DFT results

- clean W(110) surface, reaction Hf(NMe2)4 → Hf(NMe2)3* + NMe2* (Hf(NMe2)4 = tetrakis(dimethylamido)hafnium) at a full inhibitor layer of pyridine (bound by pyridine → C5H4N* + ½ H2; 4.7 per nm²), 1.48 nm² periodic slab, gas held at 10 Pa: transition-state theory on rev-vdW-DF2//r2SCAN+rVV10 (remark: not checked against measurements; a higher saddle may lie on the way; an unconfirmed saddle; the inhibitors move aside, over an unknown barrier; with estimated vibrations) lg(k/s⁻¹) for the reaction starting from the adsorbed state, 250 °C -23.4
- amorphous Al2O3 surface with an OH density of 7.2 nm⁻², reaction O-[C4H12NSi]* + AlMe3 → O-AlMe2* + [C4H12NSi]Me (AlMe3 = trimethylaluminium) at a full inhibitor layer of bis(dimethylamino)dimethylsilane (bound by SiMe2(NMe2)2 + H* → SiC4H12N* + C2H7N; 1.8 per nm²), less one molecule per cell,, 1.11 nm² periodic slab, gas held at 10 Pa: transition-state theory on optB88-vdW//r2SCAN+rVV10 (remark: not checked against measurements; from a constrained structure, not a true saddle; one patch of a glass that a learned potential made; other bonds change too; the slab has a lower form; with estimated vibrations) lg(k/s⁻¹) for the reaction starting from the adsorbed state, 250 °C 0.0
- amorphous WO3 with 4.1 OH per nm² (a model of tungsten's native oxide), reaction Ru(tmm)(CO)3 → Ru(tmm)(CO)2* + CO (Ru(tmm)(CO)3 = tricarbonyl(trimethylenemethane)ruthenium) at a full inhibitor layer of trimethoxy(propyl)silane (bound by Si(nPr)(OMe)3 + H* → SiC5H13O2* + CH4O; 2.0 per nm²), less one molecule per cell,, 1.46 nm² cell, gas at 10 Pa: transition-state theory on rev-vdW-DF2//r2SCAN+rVV10 (remark: not checked against measurements; from a constrained structure, not a true saddle; one patch of a glass that a learned potential made; with estimated vibrations) lg(k/s⁻¹) for the reaction starting from the adsorbed state, 250 °C -8.2
- amorphous InGaZnO4 surface with an OH density of 6.9 nm⁻², reaction O-H* + HfCl4 → O-HfCl3* + HCl at a full inhibitor layer of butanethiol (bound by BuSH + OH* → C4H9S* + H2O; 5.2 per nm²), 1.16 nm² periodic slab, gas held at 10 Pa: transition-state theory on rev-vdW-DF2//r2SCAN+rVV10 (remark: not checked against measurements; a higher saddle may lie on the way; from a constrained structure, not a true saddle; one patch of a glass that a learned potential made; the slab has a lower form; the true top may be higher; with estimated vibrations) lg(k/s⁻¹) for the reaction starting from the adsorbed state, 250 °C 3.2
- non-crystalline Si3N4 with 4.3 surface NH2 and 4.3 surface NH per square nanometer, reaction N-[C6H12BO2]* + MoO2Cl2 → N-MoOCl2(O[C6H12BO2])* at a full inhibitor layer of pinacolborane (bound by HBpin + H* → BC6H12O2* + H2; 1.7 per nm²), less one molecule per cell,, 1.16 nm² periodic slab, gas held at 10 Pa: transition-state theory on HSE06-D3(BJ)//r2SCAN+rVV10 (remark: not checked against measurements; its edge-sharing tetrahedra may be unusually reactive; one patch of a glass that a learned potential made; the slab has a lower form; with estimated vibrations) lg(k/s⁻¹) for the reaction starting from the adsorbed state, 400 °C -5.6
- methylated a-SiO2 representing SiOCH, with surface densities of 2.8 nm⁻² for Si-CH3 and 1.4 nm⁻² for OH, reaction O-[C3H9Si]* + Ta(NtBu)(NMe2)3 → O-Ta(NtBu)(NMe2)2* + [C3H9Si]NMe2 (Ta(NtBu)(NMe2)3 = (tert-butylimido)tris(dimethylamido)tantalum) at a full inhibitor layer of (dimethylamino)trimethylsilane (bound by SiMe3(NMe2) + H* → SiC3H9* + C2H7N; 0.7 per nm²), 1.45 nm² periodic slab, gas held at 10 Pa: transition-state theory on HSE06-D3(BJ)//r2SCAN+rVV10 (remark: not checked against measurements; from a constrained structure, not a true saddle; one patch of a glass that a learned potential made; the slab may have a lower form; with estimated vibrations) lg(k/s⁻¹) for the reaction starting from the adsorbed state, 250 °C -6.8
- amorphous HfO2 with 6.7 OH per nm², reaction O-H* + HfCpCl3 → O-Hf(C5H5)Cl2* + HCl (HfCpCl3 = trichloro(cyclopentadienyl)hafnium) at a full inhibitor layer of (dimethylamino)trimethylsilane (bound by SiMe3(NMe2) + H* → SiC3H9* + C2H7N; 2.5 per nm²), 1.19 nm² cell, gas at 10 Pa: transition-state theory on HSE06-D3(BJ)//r2SCAN+rVV10 (remark: not checked against measurements; from a constrained structure, not a true saddle; one patch of a glass that a learned potential made; with estimated vibrations) lg(k/s⁻¹) for the reaction starting from the adsorbed state, 250 °C -3.8
- amorphous Ta2O5 surface with an OH density of 4.7 nm⁻², reaction [C4H9S]* + HfCl4 → Cl* + [C4H9S]HfCl3* at a full inhibitor layer of butanethiol (bound by BuSH + OH* → C4H9S* + H2O; 3.1 per nm²), less one molecule per cell,, 1.27 nm² periodic slab, gas held at 10 Pa: transition-state theory on rev-vdW-DF2//r2SCAN+rVV10 (remark: not checked against measurements; an unconfirmed saddle; one patch of a glass that a learned potential made; the slab has a lower form; with estimated vibrations) lg(k/s⁻¹) for the reaction starting from the adsorbed state, 250 °C 5.4
- clean Ru(0001) surface, reaction [CH3O3S]* + Hf(NMe2)4 → NMe2* + [CH3O3S]Hf(NMe2)3* (Hf(NMe2)4 = tetrakis(dimethylamido)hafnium) at a full inhibitor layer of methanesulfonic acid (bound by MeSO3H → CH3SO3* + ½ H2; 5.7 per nm²), less one molecule per cell,, 1.57 nm² periodic slab, gas held at 10 Pa: transition-state theory on optB88-vdW//r2SCAN+rVV10 (remark: not checked against measurements; with estimated vibrations) lg(k/s⁻¹) for the reaction starting from the adsorbed state, 250 °C -8.4
- clean Mo(110) surface, reaction [C5H13O2Si]* + Mo(PhEt)2 → [C5H13O2Si]Mo(PhEt)* + PhEt (Mo(PhEt)2 = bis(ethylbenzene)molybdenum) at a full inhibitor layer of trimethoxy(propyl)silane (bound by Si(nPr)(OMe)3 → SiC5H13O2* + CH2O* + ½ H2; 2.0 per nm²), 1.54 nm² periodic slab, gas held at 10 Pa: transition-state theory on optB88-vdW//r2SCAN+rVV10 (remark: not checked against measurements; from a constrained structure, not a true saddle; with estimated vibrations) lg(k/s⁻¹) for the reaction starting from the adsorbed state, 250 °C -2.4
- Si0.5Ge0.5(100)(2×1) at 1 ML H coverage (one H on each dimer atom), reaction Ge-H* + PH3 → Ge-PH2* + H2, 1.22 nm² periodic slab, gas held at 10 Pa: transition-state theory on rev-vdW-DF2//r2SCAN+rVV10 (remark: this method missed its lab check on sticking probabilities; one random arrangement of the alloy; with estimated vibrations) lg(k/s⁻¹) for the reaction starting from the adsorbed state, 250 °C -6.4
- hydroxylated m-ZrO2(-111) surface (4.5 bridging OH/nm²), reaction O-H* + Hf(NMe2)4 → O-Hf(NMe2)3* + HNMe2 (Hf(NMe2)4 = tetrakis(dimethylamido)hafnium) at a full inhibitor layer of butylphosphonic acid (bound by BuPO3H2 + OH* → PC4H10O3* + H2O; 4.5 per nm²), less one molecule per cell,, 1.33 nm² periodic slab, gas held at 10 Pa: transition-state theory on optB88-vdW//r2SCAN+rVV10 (remark: not checked against measurements; a higher saddle may lie on the way; an unconfirmed saddle; the reference layer relaxed to a lower form; with estimated vibrations) lg(k/s⁻¹) for the reaction starting from the adsorbed state, 250 °C -8.7
- clean Cu(111) surface, reaction CoCp2 → Co(C5H5)* + C5H5* (CoCp2 = bis(cyclopentadienyl)cobalt) at a full inhibitor layer of acetylacetone (enol) (bound by Hacac → C5H7O2* + ½ H2; 2.7 per nm²), less one molecule per cell,, 1.48 nm² periodic slab, gas held at 10 Pa: transition-state theory on rev-vdW-DF2//r2SCAN+rVV10 (remark: not checked against measurements; an unconfirmed saddle; the inhibitors move aside, over an unknown barrier; with estimated vibrations) lg(k/s⁻¹) for the reaction starting from the adsorbed state, 250 °C -5.0
- Si(100)-(2×1), with one H on each dimer atom, reaction Si-H* + SiH3(NSi2H6) → Si-NSi2H6* + SiH4, 1.18 nm² cell, gas at 10 Pa: transition-state theory on rev-vdW-DF2//r2SCAN+rVV10 (remark: this method missed its lab check on sticking probabilities; the saddle covers only part of the step; with estimated vibrations) lg(k/s⁻¹) for the reaction starting from the adsorbed state, 250 °C -4.3
- clean Pt(111) surface, reaction HfCl4 → HfCl3* + Cl* at a full inhibitor layer of acetic acid (bound by AcOH → C2H3O2* + ½ H2; 7.2 per nm²), 1.67 nm² periodic slab, gas held at 10 Pa: transition-state theory on optB88-vdW//r2SCAN+rVV10 (remark: not checked against measurements; a higher saddle may lie on the way; from a constrained structure, not a true saddle; includes a rearrangement of the surface; the inhibitors move aside, over an unknown barrier; the top may be a constrained point on the way into the layer; with estimated vibrations) lg(k/s⁻¹) for the reaction starting from the adsorbed state, 250 °C 6.8
- amorphous MoO3 surface bearing 4.1 OH groups per square nanometer, a model of the native oxide on Mo metal, reaction EtOH → OEt* + H* (by O-H scission; EtOH = ethanol), 1.46 nm² periodic slab, gas held at 10 Pa: transition-state theory on ωB97M-V//r2SCAN+rVV10 (remark: r2SCAN+rVV10 missed its lab check on sticking probabilities; a lower path may exist; one patch of a glass that a learned potential made; with estimated vibrations) lg(k/s⁻¹) for the reaction starting from the adsorbed state, 250 °C 1.8
- amorphous TiO2 surface with an OH density of 4.1 nm⁻², reaction O-H* + Ru(EtCp)(dmpd) → O-Ru(dmpd)* + EtCpH (Ru(EtCp)(dmpd) = (2,4-dimethylpentadienyl)(ethylcyclopentadienyl)ruthenium), 1.46 nm² periodic slab, gas held at 10 Pa: transition-state theory on HSE06-D3(BJ)//r2SCAN+rVV10 (remark: r2SCAN+rVV10 missed its lab check on sticking probabilities; one patch of a glass that a learned potential made; with estimated vibrations) lg(k/s⁻¹) for the reaction starting from the adsorbed state, 250 °C -6.1